{"formula": "Li2TlAsO4", "sg": "I-42m", "xc": "PBEsol", "remark": "without LO-TO splitting", "highest zone-center phonon [cm-1]": 755}
{"formula": "PtGeSi", "sg": "Imm2", "xc": "r2SCAN", "formation energy [eV/atom]": 0.08}
{"formula": "cubic BNbO4", "sg": "F-43m, no. 216", "xc": "PBEsol", "Poisson's ratio (Hill average)": 0.380, "longitudinal speed of sound in a polycrystal [km/s]": 8.400, "transverse speed of sound in a polycrystal [km/s]": 3.701, "elastic Debye temperature [K]": 472.6}
{"formula": "cubic MgRuAgSi", "sg": "F-43m, no. 216", "xc": "r2SCAN", "volume [Å³/atom]": 14.5}
{"formula": "orthorhombic BaIr2B2", "sg": "Fddd, no. 70", "xc": "MACE-MPA-0 (machine-learned potential)", "lowest optical phonon at the zone centre (negative if imaginary) [cm⁻¹]": 70.92}
{"formula": "cubic LiScCuAl", "sg": "F-43m, no. 216", "xc": "PBEsol", "volume [Å³/atom]": 14.8}
{"formula": "tetragonal ordered Nb0.75Ta0.25Mo", "sg": "P4/mmm, no. 123", "xc": "PBEsol", "lowest optical phonon at the zone centre (negative if imaginary) [cm⁻¹]": 59.82, "resistivity from phonons at 300 K (in the basal plane) [μΩ cm]": 4.301, "resistivity from phonons at 300 K (along c) [μΩ cm]": 4.894, "electron-phonon coupling constant λ": 0.276, "electrons' mean free path at 300 K [nm]": 15.56}
{"formula": "triclinic Mg3Zn2S4Te", "sg": "P1, no. 1", "xc": "r2SCAN", "formation energy [eV/atom]": -1.25}
{"formula": "Li2Nb2Se3Te", "sg": "P3m1", "xc": "MS-PBEl", "theoretical smallest direct gap [eV]": 0.886}
{"formula": "trigonal InGaTe", "sg": "P3m1, no. 156", "case": "+2% [0001] uniaxial strain", "xc": "r2SCAN", "lowest optical phonon at the zone centre (negative if imaginary) [cm⁻¹]": 64.69}
{"formula": "tetragonal V3MoRu2", "sg": "P4/mmm, no. 123", "xc": "LDA", "formation energy [eV/atom]": -0.24}
{"formula": "hexagonal Nb4Au3", "sg": "P6/mmm, no. 191", "xc": "MACE-MPA-0 (machine-learned potential)", "shear modulus (Hill average) [GPa]": 66.69, "Young's modulus (Hill average) [GPa]": 179.1, "elastic constant C11 [GPa]": 297.1, "elastic constant C12 [GPa]": 166.4, "elastic constant C13 [GPa]": 121.7, "elastic constant C33 [GPa]": 294.8}
{"formula": "high-pressure clinoenstatite (MgSiO3)", "sg": "C2/c", "case": "-1.5% biaxial strain in the (001) plane", "xc": "AM05", "energy relative to the unstrained cell [meV/atom]": 3.603, "mean in-plane stress, positive in tension [GPa]": -3.511}
{"formula": "orthorhombic Mg2AsN3", "sg": "Cmc21, no. 36", "xc": "rMGGAC", "hole mass (harmonic mean over directions) [m_e]": 1.326}
{"formula": "rhombohedral Cd2Zn2SeTe3", "sg": "R3m, no. 160", "xc": "PET-OMAD-S (machine-learned potential)", "volume [Å³/atom]": 29.6}
{"formula": "orthorhombic Li2Al", "sg": "Cmmm, no. 65", "xc": "HSE06", "remark": "without LO-TO splitting", "highest zone-center phonon [cm-1]": 384}
{"formula": "Sc2Ni2Ga", "sg": "Immm", "xc": "PET-OMat-S (machine-learned potential)", "formation energy [eV/atom]": -0.60}
{"formula": "orthorhombic Mg2Cd2ZnSe5", "sg": "Imm2, no. 44", "xc": "r2SCAN", "density [g/cm³]": 4.594, "mean distance to the nearest neighbour [Å]": 2.559, "lattice constant a [Å]": 4.210, "lattice constant b [Å]": 4.214, "lattice constant c [Å]": 29.90, "mean distance from the Se site to its 4 nearest neighbours [Å]": 2.584}
{"formula": "orthorhombic VMo", "sg": "Cmmm, no. 65", "xc": "vdW-DF-cx", "formation energy [eV/atom]": -0.10}
{"formula": "trigonal KScSSe", "sg": "P3m1, no. 156", "xc": "HSE06", "remark": "doubtful", "hole mass (harmonic mean over directions) [m_e]": 0.497}
{"formula": "HfZrTaCu", "sg": "I4/mmm", "xc": "r²SCAN+SOC", "volume [Å³/atom]": 18.7}
{"formula": "FeSi-type RuGe", "case": "under biaxial strain of +1.5% in the (111) plane", "xc": "PBEsol", "volume [Å³/atom]": 14.4}
{"formula": "trigonal V3TiC2Ge2", "sg": "P3m1, no. 156", "xc": "HSE06", "theoretical band gap [eV]": 0.00}
{"formula": "orthorhombic ordered CaSe0.8Te0.2", "sg": "Immm, no. 71", "xc": "PET-OMat-S+D3(BJ) (machine-learned potential)", "remark": "without LO-TO splitting", "highest zone-center phonon [cm-1]": 244}
{"formula": "tetragonal ordered HgS0.5Se0.5", "sg": "P-4m2, no. 115", "xc": "LDA", "remark": "without LO-TO splitting", "highest zone-center phonon [cm-1]": 263}
{"formula": "monoclinic Hf3FeCo2Pt6", "sg": "C2/m, no. 12", "xc": "MACE-MPA-0 (machine-learned potential)", "bulk modulus [GPa]": 240}
{"formula": "rhombohedral Sb2Te3", "sg": "R-3m", "case": "+1.2% shear strain between [11-20] and [0001]", "xc": "LDA", "lowest optical phonon at the zone centre (negative if imaginary) [cm⁻¹]": 53.35}
{"formula": "monoclinic Ti4PAsBiSb", "sg": "P2/m, no. 10", "xc": "r2SCAN", "remark": "without LO-TO splitting", "highest zone-center phonon [cm-1]": 436}
{"formula": "hexagonal GaBNAs", "sg": "P-6m2, no. 187", "case": "under an applied pressure of 1 GPa", "xc": "r²SCAN+D3(BJ)", "theoretical band gap [eV]": 0.17}
{"formula": "monoclinic Sn7GeAs8Se8", "sg": "P2, no. 3", "case": "under an applied pressure of 3 GPa", "xc": "SCAN+rVV10", "theoretical band gap [eV]": 1.12}
{"formula": "rhombohedral GeH", "sg": "R-3m, no. 166", "xc": "HSE06+D3", "remark": "doubtful: it relaxed to a cell whose proportions differ from the given one's by over 8%", "theoretical band gap [eV]": 1.81}
{"formula": "Ag2AlGaS3Te", "sg": "P1", "xc": "r²SCAN+D4", "remark": "doubtful: it includes the strain energy of another functional's geometry", "formation energy [eV/atom]": -0.69}